The (0001) surface of HfZr3 [P63/mmc] (10.2 Å film) was studied in revPBE, where its vacuum work function equals 4.14 eV.
HfWO$_{4}$ [Pc] was studied in AM05 (remark: doubtful: it includes the strain energy of another functional's geometry), where its HfO$_{2}$–WO$_{2}$ mixing energy (P21/c endmembers as reference) equals 66.28 meV atom⁻¹.